First-principles data

non-crystalline GeSe, reaction Ge-Se + H2O → Ge-OH + H-Se of one molecule with one Ge-Se bond, at one 2.47 Å bond picked as typical, with the attacked Ge bonded to 2 Se and 2 Ge, and the leaving Se to 3 Ge at angles of 111° and 116° to the bond, with the molecule beside it, before it reacts / r2SCAN+rVV10 (remark: a learned potential made the glass) / distance from the attacked Ge to the leaving Se 2.47 Å / distance from the attacked Ge to the molecule's O 2.83 Å / distance from the molecule's O to the transferred H 0.98 Å / distance from the leaving Se to the transferred H 3.31 Å
non-crystalline GeSe2, reaction Ge-Se + HBr → Ge-Br + H-Se of one molecule with one Ge-Se bond, in the product for a single 2.44 Å bond picked because its product lies low, with 2 Se on the attacked Ge and 2 Ge on the leaving Se at 94° to the bond / r2SCAN+rVV10 (remark: a learned potential made the glass) / distance from the attacked Ge to the leaving Se 2.95 Å / distance from the attacked Ge to the molecule's Br 2.43 Å / distance from the molecule's Br to the transferred H 2.92 Å / distance from the leaving Se to the transferred H 1.48 Å